1. O vacancy near the interface of the (001) face of monoclinic ZrO$_2$ on amorphous SiO$_2$, site with 1 Si and 1 Zr neighbors in amorphous SiO$_2$, 0.6 Å away from interface 2: HISS (remark: one site in one model; one charge is only metastable; the same calculation in HSE06 missed its lab check) transition level above valence band of monoclinic ZrO2 (-1/-2) 6.37 eV
2. CH3CNCH(CH2)CH2 adsorbed on Al-terminated NiAl(100): rev-vdW-DF2 (remark: this method missed its lab check) formation energy (against CH4(g), NH3(g) and H2(g)) 3.03 eV
3. MoSi$_2$ in I4/mmm, decohesion at a (001) layer of manganese atoms substituting for molybdenum, C11b structure, Mn sheet of 2.44 nm⁻² or 1 per 4 primitive surface cells, uncharged cell, fracture plane between atomic layers spaced 1.33 Å, Si outermost on each face: r2SCAN+rVV10 on r2SCAN geometries (remark: not checked against measurements) change in the rigid work of separation per Mn atom (from the pure crystal's) -0.56 eV, peak traction (in rigid separation, estimated at r2SCAN's peak opening) 35.2 GPa, relative change in the peak traction (from the pure crystal's, estimated at r2SCAN's peak opening) -3.3 %
4. amorphous In-Ga-Zn-O (In:Ga:Zn = 10:1:1), In atom (neighbours O at 2.08, 2.10, 2.16 and 2.17 Å; H at 1.89 Å; nearest metal Ga at 3.22 Å; 1.89 Å from the defect) at two interstitial H from a split H2 (charge 0; as one H on metal and a hydroxyl; the metals nearest to either H are In at 1.9 Å, In at 2.0 Å, In at 2.5 Å, In at 2.6 Å and In at 2.7 Å): LAK on r2SCAN geometries (remark: such values missed their lab check, which had only other elements; a learned potential made the glass; the sign means little, as η is near 1) quadrupole coupling C_Q of ¹¹⁵In 204 MHz, field-gradient asymmetry η 0.92
5. Ge(001)-(2×1)-Cl surface, reaction SiH2(g) + Cl* → SiH2Cl* (insertion in a surface bond) at a surface Sn atom next to Ge, surface supercell of 2.56 nm²: ωB97M-V//r2SCAN+rVV10 with a CCSD(T) cluster correction (remark: not checked against measurements; a lower path may exist; a structure isn't fully relaxed) transition-state energy (relative to the separated reactants) -1.34 eV
6. HfO$_2$ in the centrosymmetric orthorhombic Pbcn structure with yttrium and titanium substituting for 12.5% and 6.25% of the cations, respectively, and charge-balancing vacancies at 3.12% of the oxygen positions, stress-free, Hf$_{26}$Y$_4$Ti$_2$O$_{62}$ SQS supercell, one configuration: HSE06 on r2SCAN+rVV10 geometries (remark: not checked against measurements) theoretical band gap (counting any defect levels) 4.95 eV
7. bcc Mo (perfect crystal), stretched perpendicular to the (110) plane at 0 K, zero lateral and shear strain, smallest unit cell, which cannot slip, positive values tensile: r2SCAN normal stress (at 18% strain) 41.8 GPa, normal stress (at 21% strain) 44.1 GPa, normal stress (at 24% strain) 45.5 GPa, normal stress (at 27% strain) 46.1 GPa, normal stress (at 28.5% strain) 46.2 GPa, normal stress (at 29.25% strain) 46.1 GPa
8. N adsorbed as a single atom on Ir(111) carrying 2.5 CH3C(NCH3)2 fragments/nm², 1.61 nm² cell, Me-amd: N,N'-dimethylacetamidinate: rev-vdW-DF2 net Bader charge on the adsorbate -0.80 e, work function change on adsorption -0.01 eV, highest harmonic wavenumber of the adsorbate 531 cm-1
9. H interstitial in an amorphous In-Si mixed oxide (In:Si = 14:1 by moles of metal), 152-atom cell, configuration 6: HSE06 (remark: a learned potential made the glass; not checked against measurements; the RPA puts such levels lower in energy; the trap may ionise in a larger cell) transition level below conduction band (+1/-1, between each charge's most stable site) -1.06 eV
10. amorphous In-Ga-Zn-O (In:Ga:Zn = 2:3:1), O atom (neighbours Ga at 1.82 Å (which has 5 O), Ga at 1.86 Å (5 O), In at 2.07 Å (5 O); 3.01 Å from the defect) at an O vacancy (charge 0; the missing O was bonded to 1 In and 2 Ga; nearest metals Ga at 1.6 Å, Ga at 1.6 Å, In at 2.3 Å, Ga at 3.5 Å and Ga at 3.8 Å), broadened by 1 eV, energy scale aligned to the experimental peak of ZnO: r2SCAN with a full core hole (remark: such values missed their lab check; a learned potential made the glass) onset of the O K-edge absorption (where the cross-section reaches 0.25 Mb) 531.57 eV, centroid of the O K-edge absorption (over 528 to 548 eV) 539.25 eV, peak energy of the O K-edge absorption (1st of 3 peaks) 534.2 eV, peak energy of the O K-edge absorption (2nd of 3 peaks) 539.5 eV, peak energy of the O K-edge absorption (3rd of 3 peaks) 541.8 eV
11. RhF$_6$* scission to RhF$_5$* + F* on Si-terminated RhSi (011) (MnP structure type, axis convention b < a < c) precovered by 7.6 Cl nm⁻², A = 1.58 nm²: harmonic transition-state theory on RPBE//rev-vdW-DF2 (remark: the layer rearranges into a higher form than its reference, and a lower one may exist; any barrier to entering the layer is left out; may be too fast, as any rise to the separated fragments isn't counted) log10 of the reaction probability per collision from the gas (300 °C, if the layer doesn't block it) 0.0
12. ZnO, N-S pair ($\mathrm{N_{O}}$–$\mathrm{S_{O}}$), charge-state-specific ground-state geometry: HSE06 (remark: not checked against measurements) lowest principal value of the elastic dipole (positive if it expands the crystal) (charge +1, Fermi level at the valence band top) 5.8 eV, middle principal value of the elastic dipole (positive if it expands the crystal) (charge +1, Fermi level at the valence band top) 17.4 eV, highest principal value of the elastic dipole (positive if it expands the crystal) (charge +1, Fermi level at the valence band top) 18.7 eV
13. Pca2₁ Hf$_{0.5}$Zr$_{0.5}$O$_2$ with 3.12% Zn on cation sites, compensated by vacancies on 1.56% of O sites, on a (001) polar-phase template at +2% epitaxial strain, in its own energetically favored orientation, one Zr$_{16}$Hf$_{15}$ZnO$_{63}$ quasirandom configuration: PBEsol (remark: not checked against measurements) shortest edge of the pseudocubic cell 4.976 Å, middle edge of the pseudocubic cell 5.133 Å, longest edge of the pseudocubic cell 5.341 Å
14. In-Zn-O in the amorphous phase (In:Zn at. ratio 1:5), Zn atom (bonded to 4 O; to 5 O without the defect; 4.00 Å from the defect) at an O vacancy holding two H (charge 0; as two H on metals; the missing O was bonded to 4 Zn; nearest metals Zn at 1.7 Å, Zn at 2.0 Å, Zn at 2.1 Å, Zn at 2.6 Å and In at 3.1 Å): r2SCAN (remark: such values missed their lab check; a learned potential made the glass) quadrupole coupling C_Q of ⁶⁷Zn -10.0 MHz, field-gradient asymmetry η 0.66
15. (101) surface of α-cristobalite SiO$_2$ with 4.9 Q³ silanols/nm², band of the O-H stretch of OH bonded to Hf and Si (one mode per cell) at the reacting site before the step Hf-O-H* + Zr(NMe2)4 → Hf-O-Zr(NMe2)3* + HNMe2 (earlier: HfCl4 binds at O-H and loses Cl as HCl, then H2O replaces the grafted group's Cl with OH, releasing HCl (three times)), simulation cell of 1.6 nm²: rev-vdW-DF2 (remark: such values missed their lab check in r2SCAN+rVV10) harmonic wavenumber 3574 cm-1
16. amorphous Si$_3$N$_4$ surface carrying 4.3 × 10¹⁴ NH$_2$/cm² and 4.3 × 10¹⁴ NH/cm², band of the torsion of NH2 bonded to Si (mixed with the wag of NH2 bonded to Si; one mode per cell) at the reacting site after the step N-H* + HfCl4 → N-HfCl3* + HCl, simulation cell of 1.2 nm²: PBEsol (remark: such values missed their lab check in r2SCAN+rVV10; one small patch, and a learned potential made the glass; the product may have lower forms; less sure, as it couples to atoms that were held) harmonic wavenumber 712 cm-1